Computed values

We ran r²SCAN on r²SCAN+rVV10 geometries on a surface O atom (bonded to H and Si, and to Ru of the adsorbate; level with the adsorbate-free surface's top heavy atom) beside the adsorbed product of the step O-Ru(C5H5)(CO)2* + H2O → O-Ru(OH)(CO)2* + CpH (earlier: RuCpEt(CO)2 binds at O-H and loses Et as C2H6) on α-cristobalite SiO2(101) with 4.9 Q³ silanols/nm² (coverage 0.61 × 10¹⁴ cm⁻²) (remark: the product may have lower forms) and found that its net Bader charge of the oxygen atom in the ground state is -1.40 e and its final-state Bader charge of O, including the core-hole charge is -0.87 e.

When a surface O atom (bonded to 2 H and 2 Al; donating an H bond to Cl, donating 2 H bonds to O; level with the adsorbate-free surface's top heavy atom) beside reacted HCl (split into Cl (with no bond to the surface) and H (on O)) on hydroxylated α-Al2O3(0001), with 15.3 bridging OH per nm² (coverage 0.73 per nm²) is calculated with r²SCAN on r²SCAN+rVV10 geometries (remark: other products may be lower), the net Bader charge of the oxygen atom in the ground state is -1.48 e and the final-state Bader charge of O, including the core-hole charge is -0.94 e.

When a silicon dopant on a gallium site paired with a silicon dopant on a gallium site in InGaZnO4 (P2/m, no. 10) (Ga and Zn ordered in rows, charge +2, atom: O with 1 Si at 1.63 Å and 2 Zn at 2.00 Å, 1.6 Å from the defect) is calculated with r²SCAN, the net Bader charge on O in the ground state is -1.50 e and the shift in the QTAIM atomic charge of O from its value in the defect-free crystal is -0.20 e.

When a surface O atom (bonded to H and Hf, and to Hf of the adsorbate; 1.5 Å below the adsorbate-free surface's top heavy atom) beside the adsorbed product of the step O-H* + HfCl4 → O-HfCl3* + HCl on OH-terminated amorphous HfO2 (6.7 OH nm⁻²) (coverage 0.84 × 10¹⁴ cm⁻²) is calculated with r²SCAN on r²SCAN+rVV10 geometries (remark: one small patch, and a learned potential made the glass; the product may have lower forms), the net Bader charge of the oxygen atom in the ground state is -1.35 e and the final-state Bader charge of O, including the core-hole charge is -0.84 e.